Simulation summary

Formula; Symmetry; Theory; Result
Sc4RhPd2In; R-3m; r²SCAN; "elastic stiffness C11 162 GPa; elastic stiffness C12 93.2 GPa; elastic stiffness C13 76.6 GPa; elastic stiffness C33 179 GPa; elastic stiffness C44 26.0 GPa; elastic stiffness C14 -0.3 GPa"
monoclinic LiPdPaTe3; P21/m; r2SCAN+rVV10; "elastic stiffness C44 21.8 GPa; elastic stiffness C55 16.2 GPa; elastic stiffness C66 28.4 GPa; elastic stiffness C15 -9.0 GPa; elastic stiffness C25 -2.6 GPa; elastic stiffness C35 -8.7 GPa"
monoclinic CuGe2As3; Cc; r²SCAN; "elastic stiffness C11 140 GPa; elastic stiffness C12 42.8 GPa; elastic stiffness C13 34.8 GPa; elastic stiffness C22 140 GPa; elastic stiffness C23 35.6 GPa; elastic stiffness C33 145 GPa"
orthorhombic Na2AuP; Cmcm; r²SCAN; "elastic stiffness C44 31.8 GPa; elastic stiffness C55 5.3 GPa; elastic stiffness C66 16.2 GPa"
monoclinic Hf2Ta2C3; C2/m; r²SCAN; "elastic stiffness C11 443 GPa; elastic stiffness C12 140 GPa; elastic stiffness C13 142 GPa; elastic stiffness C22 454 GPa; elastic stiffness C23 115 GPa; elastic stiffness C33 444 GPa"
Am2O2Br; C2/m; r²SCAN; elastic stiffness C46 4.4 GPa
Sc4TeSe3; Pmmm; r²SCAN; "elastic stiffness C11 132 GPa; elastic stiffness C12 24.2 GPa; elastic stiffness C13 83.1 GPa; elastic stiffness C22 192 GPa; elastic stiffness C23 25.7 GPa; elastic stiffness C33 135 GPa"
monoclinic BaLa5P6; C2/m; r2SCAN+rVV10; elastic stiffness C46 13.9 GPa
monoclinic MnTi5N6; C2/m; r²SCAN; elastic stiffness C46 8.4 GPa
monoclinic Hf4CN2; C2/m; r²SCAN; "elastic stiffness C11 412 GPa; elastic stiffness C12 93.0 GPa; elastic stiffness C13 151 GPa; elastic stiffness C22 446 GPa; elastic stiffness C23 128 GPa; elastic stiffness C33 383 GPa"
monoclinic Ca2LaNi2; C2/c; r²SCAN; "elastic stiffness C11 40.8 GPa; elastic stiffness C12 33.9 GPa; elastic stiffness C13 10.2 GPa; elastic stiffness C22 59.7 GPa; elastic stiffness C23 32.5 GPa; elastic stiffness C33 78.8 GPa"
monoclinic Y6As2P3Te; C2/m; r²SCAN; "elastic stiffness C44 82.1 GPa; elastic stiffness C55 51.2 GPa; elastic stiffness C66 47.3 GPa; elastic stiffness C15 16.2 GPa; elastic stiffness C25 -8.8 GPa; elastic stiffness C35 -7.5 GPa"